ZrB2/Ge (110) metal-semiconductor junction by r2SCAN -> specific interfacial energy 1.48 J/m²
Ru2Si/Si (001) metal-semiconductor junction, with interfacial Mo by r2SCAN -> specific interfacial energy -0.08 J/m²
CoSi2/Si (110) metal-semiconductor junction, with interfacial Te by r2SCAN -> specific interfacial energy 1.30 J/m²
NbB/β-Ga2O3 (001) metal-semiconductor junction by r2SCAN -> specific interfacial energy 0.92 J/m²
Ta2Si/Si (001) metal-semiconductor junction, with interfacial Y by r2SCAN -> specific interfacial energy 1.03 J/m²
ZrOs/AlN (0001) metal-semiconductor junction by r2SCAN -> specific interfacial energy 2.34 J/m²
CoSi2/CdZnTe2 (001) metal-semiconductor junction by r2SCAN -> specific interfacial energy 1.32 J/m²
Nb3Pb on InGaP2(001) by r2SCAN -> specific interfacial energy -0.12 J/m²